Mo4SSe7 (space group P3m1), neutral Mo vacancy (site 3 of 4), 36-atom cell, from the pure elements by LAK (remark: doubtful: it includes the strain energy of another functional's geometry) => formation energy 5.50 eV
MgLi (space group Amm2, #38), neutral Va_Mg center, in-plane strain: -1.5% biaxial, plane: (10-10), cell size: 32 atoms, μ_Li at the Li-rich limit by MACE-MPA-0 (machine-learned potential) => formation energy 0.77 eV
Sc2InN3 (space group Immm), neutral O interstitial, under +2.4% of biaxial strain in the (001) plane ({110} on the underlying cubic axes), 30-atom cell, from the pure elements by DFT-PBEsol => formation energy 0.13 eV
InNa3 (space group I4/mmm, #139), neutral Va_In center, 32-atom host supercell, Na-rich regime by DFT (LDA) (remark: doubtful: it includes the strain energy of another functional's geometry) => formation energy 0.36 eV
tetragonal GaMn3, neutral Va_Mn center (site 1 of 2), 32-atom host supercell, Ga-rich regime by PET-OMat-S (machine-learned potential) => formation energy 1.31 eV
WSiC2 (space group P63mc, #186), neutral Va_W center, pure-element reservoirs, 32-atom supercell by PET-OMat-S (machine-learned potential) => formation energy 2.41 eV
YRu2Si2 (space group I4/mmm), neutral Si vacancy, 25-atom cell, from the pure elements by rev-vdW-DF2 (remark: doubtful: it includes the strain energy of another functional's geometry) => formation energy 4.48 eV
ordered Ga0.75Al0.25P0.5As0.5 (space group P3m1, #156), neutral Ga_As center (site 2 of 2), pure-element reservoirs, 32-atom supercell by DFT (LDA) (remark: doubtful: it includes the strain energy of another functional's geometry) => formation energy 1.54 eV
SiC3 (space group R3m, #160), neutral Va_C center (next to 4 C), biaxial ε_∥ = -0.75% in (0001) ({111} in cubic indices), 28 atoms/cell, Si-rich chemical potentials by TPSS (remark: doubtful: it includes the strain energy of another functional's geometry) => formation energy 4.26 eV
SnSi7 (space group P-4m2), neutral Sn-on-Si antisite (site 1 of 4), 32-atom cell, Si-rich by optB86b-vdW (remark: doubtful: it includes the strain energy of another functional's geometry) => formation energy -0.21 eV
B6P5As (space group Cm, #8), neutral As_P center (site 5 of 5), pure-element reservoirs, 36-atom supercell by DFT-PBEsol => formation energy 0.92 eV
Ge2SiN4 (space group I-42d), neutral Li interstitial, 28-atom cell, from the pure elements by MACE-MPA-0 (machine-learned potential) => formation energy 1.05 eV
ordered Hf0.5Zr0.5SiO4 (space group Pm, #6), neutral Va_Si center (site 2 of 2), pure-element reservoirs, 24-atom supercell by MACE-MPA-0+D3(BJ) (machine-learned potential) => formation energy 12.94 eV
ordered GeS0.5Te0.5 (space group Pm, #6), neutral Ge_Te center, pure-element reservoirs, 32-atom supercell by PET-OMat-S (machine-learned potential) => formation energy 1.18 eV
ordered CdS0.5Se0.5 (space group P4/mmm, #123), neutral Va_Se center, pure-element reservoirs, 32-atom supercell by PBE+D4 (remark: doubtful) => formation energy 2.07 eV
ordered LiCd0.5Zn0.5P (space group R3m, #160), neutral Va_P center (next to 3 Cd, 4 Li and 1 Zn), pure-element reservoirs, 24-atom supercell by DFT (LDA) (remark: doubtful: it includes the strain energy of another functional's geometry) => formation energy 2.65 eV